Calculated properties

compound  space group  case  theory  remark  result
BaPt4In  F-43m  neutral In-on-Ba antisite, 24-atom cell  DFT (PBEsol)  -  avg. 1NN radial relaxation around the defect (+ outward, − inward) -0.090 Å; max. displacement of host atoms 0.158 Å
La$_{2}$Pd$_{6}$SnGe  C2/m  -  DFT (PBEsol)  -  polycrystalline longitudinal elastic wave velocity v$_{l}$ 3.397 km/s; aggregate shear-wave velocity V$_{S}$ 1.635 km/s; Debye temperature from elastic wave velocities 201.1 K
La$_{2}$MnIr$_{3}$  R$\bar{3}$m  neutral manganese vacancy, 24-atom cell  DFT (r2SCAN)  -  avg. 1NN radial relaxation around the defect (+ outward, − inward) 0.042 Å; max. displacement of host atoms 0.108 Å
Ba$_{8}$LaYO$_{10}$  P4  -  SevenNet-0 (machine-learned potential)  -  VRH shear modulus G 27.40 GPa; Young's modulus (Voigt–Reuss–Hill average) 71.25 GPa; frequency of the highest optical mode at Γ in the computed cell 407.2 cm-1; excess enthalpy over a mechanical mixture of I4 Ba$_{4}$LaO$_{5}$ and I4 Ba$_{4}$YO$_{5}$ -0.056 meV/atom; polycrystalline Poisson's ratio ν (Hill average) 0.300; polycrystalline longitudinal elastic wave velocity v$_{l}$ 4.046 km/s
VPt$_{7}$ (100) surface  I4/mmm  9.7 Å film  DFT (r2SCAN)  -  magnetization M 0.10 Bohr magnetons per atom
MgIn$_{2}$ (001) surface  C2/c  6.9 Å film  DFT (PBEsol)  doubtful  electronic DOS in a window of about ±0.2 eV centered on the Fermi energy 0.625 states/eV per atom
VNbO4  P2/c  -  DFT (r2SCAN)  doubtful  calculated largest energy gap near the Fermi level 1.825 eV
h-BaTiO$_{3}$  -  ruthenium atom occupying a titanium lattice site (site 1 of 2), 1 in 6  DFT (r2SCAN)  -  lattice parameter along the a axis 5.739 Å; c 13.95 Å; avg. dopant–NN distance (6 neighbors) 2.001 Å; relative change in volume per atom 0.125 %